crystal; symmetry; system; functional; remark; overall reaction energy per atom removed [eV]
F-terminated m-HfO2(-111) (18.3 F nm⁻²); -; reaction Hf* + 4 F* + 3 CH3COOH(g) → Hf vacancy + HfF(CH3COO)3(g) + 3 HF(g) at a top Hf atom (originally bonded to already come out onto the surface, 6.3 Å from its site, and has 6 F), rebuilt surface, 1.31 nm² simulation cell; r2SCAN+rVV10; "this method missed its lab check on which materials etch; the surface has many rebuilt forms, and lower ones may exist; the surface is metastable, as it has a lower form"; 2.94
amorphous Al2O3 with 7.2 F per nm²; -; reaction Al* + 3 F* + 2 PMe3(g) → Al vacancy + AlF3(PMe3)2(g) at a top Al atom (originally bonded to 2 O and 2 F), 1.11 nm² cell; RPBE//r2SCAN+rVV10; "not checked against measurements; one patch of a glass that a learned potential made; the surface is metastable, as it has a lower form"; 0.15
(-111) face of β-ZrF4; -; reaction Zr* + 4 F* + 2 Zn(C2H5)2(g) → Zr vacancy + ZrF2(C2H5)2(g) + 2 ZnF(C2H5)(g) at a top Zr atom (originally bonded to 6 F), 1.80 nm² supercell; rev-vdW-DF2//r2SCAN+rVV10; r2SCAN+rVV10 missed its lab check on which materials etch; 4.39
δ-ZnCl2 (100) slab; -; reaction Zn* + 2 Cl* + 2 HCOOH(g) → Zn vacancy + Zn(HCOO)2(g) + 2 HCl(g) at a top Zn atom (originally bonded to 4 Cl), 1.82 nm² supercell; r2SCAN+rVV10; this method missed its lab check on which materials etch; 3.38
F-terminated m-ZrO2(-111) (18.0 F nm⁻²); -; reaction Zr* + 4 F* + CH3OH(g) → Zr vacancy + ZrF3(OCH3)(g) + HF(g) at a top Zr atom (originally bonded to already come out onto the surface, 6.4 Å from its site, and has 6 F), rebuilt surface, 1.33 nm² simulation cell; rev-vdW-DF2//r2SCAN+rVV10; "r2SCAN+rVV10 missed its lab check on which materials etch; the surface has many rebuilt forms, and lower ones may exist; the surface is metastable, as it has a lower form"; 2.35
(110) surface of MgF2; -; reaction Mg* + 2 F* + 2 SiCl4(g) → Mg vacancy + MgCl2(g) + 2 SiFCl3(g) at a top Mg atom (originally bonded to 5 F), 1.58 nm² supercell; ωB97M-V//r2SCAN+rVV10; r2SCAN+rVV10 missed its lab check on which materials etch; 4.49
bulk YF3; Pnma; etch reaction YF3(s) + 2 C2H6(g) → YF(C2H5)2(g) + 2 HF(g); rev-vdW-DF2//r2SCAN+rVV10; only r2SCAN+rVV10 has a lab check's verdict; 9.45
(0001) surface of LaF3; -; reaction La* + 3 F* + 3 SiCl4(g) → La vacancy + LaCl3(g) + 3 SiFCl3(g) at a top La atom (originally bonded to 9 F), 1.33 nm² supercell; HSE06-D3(BJ)//r2SCAN+rVV10; r2SCAN+rVV10 missed its lab check on which materials etch; 4.52